Within rev-vdW-DF2, cubic HfZrV$_4$ (F$\bar{4}$3m) is found to have an average DOS within approximately ±0.4 eV of the Fermi level of 1.781 states/eV per atom.
Within GGA-PBEsol, tetragonal SrRhNiGa$_2$ (I$\bar{4}$m2) is found to have an average DOS within approximately ±0.4 eV of the Fermi level of 0.451 states/eV per atom.
Within r²SCAN, In substituting for Ga in MnGa2SbO8 (Cmmm) (1 in 4) is found to have an average DOS within approximately ±0.4 eV of the Fermi level of 0.312 states/eV per atom, a spin polarization near the Fermi level of 68.89 %, a total spin magnetic moment of the cell of 4.021 μ_B and a largest local spin magnetic moment μ$_{spin}$ of 2.470 μ_B.
tetragonal Nb$_5$Te$_4$ (I4/m) was studied in r²SCAN, where its average DOS within approximately ±0.4 eV of the Fermi level equals 0.565 states/eV per atom.
orthorhombic Sc$_8$Se$_7$N (Fmmm) (close pair) was studied in HSEsol, where its average DOS within approximately ±0.4 eV of the Fermi level equals 0.454 states/eV per atom.
Within GGA-PBEsol, a Na$_\text{Al}$ center (site 2 of 2) in D022 NbAl$_3$ (2.08% Na) is found to have an average DOS within approximately ±0.4 eV of the Fermi level of 0.240 states/eV per atom.
A neutral Vac$_\text{V}$ center (site 3 of 3) in tetragonal V$_6$WMo (P4/mmm) (32-atom cell) was studied in DFT-LDA, where its average DOS within approximately ±0.4 eV of the Fermi level equals 1.283 states/eV per atom.
Within GGA-PBEsol, a neutral Sc$_\text{In}$ center in hexagonal Sc$_{10}$In$_3$Te$_3$ (P$\bar{6}$2m) (32-atom cell) is found to have an average DOS within approximately ±0.4 eV of the Fermi level of 0.973 states/eV per atom.